First-principles data

| formula | system | theory | result |
|---|---|---|---|
| reactant complex of the gas-phase reaction HfCp2Cl2 + Si(NH2)4 → Hf(NH2)Cp2Cl + SiCl(NH2)3 | singlet; second reactant: a molecular model of an amino group; surface modeled: silicon nitride | ωB97X-D3(BJ) | length of the Hf–Cl bond that is cleaved in the reaction 2.58 Å; Mayer bond order for the hafnium–chlorine bond that undergoes cleavage in the reaction 0.84; length of the Si–N bond that is cleaved in the reaction 1.80 Å; Mayer bond order for the silicon–nitrogen bond that undergoes cleavage in the reaction 0.92; r(Hf–N) for the bond made in the reaction 2.38 Å; Mayer bond index of the Hf-N bond that the reaction creates 0.51 |
| complex of HfH3Cl with SiH3Cl formed when HfH2Cl2 and SiH4 exchange ligands in the gas phase | S = 0 | ωB97X-D3(BJ) | length of the Hf–Cl bond that is cleaved in the reaction 2.69 Å; Mayer bond order for the hafnium–chlorine bond that undergoes cleavage in the reaction 0.34; length of the Si–H bond that is cleaved in the reaction 1.88 Å; Mayer bond order for the silicon–hydrogen bond that undergoes cleavage in the reaction 0.33; r(Hf–H) for the bond made in the reaction 1.89 Å; Mayer bond index of the Hf-H bond that the reaction creates 0.61 |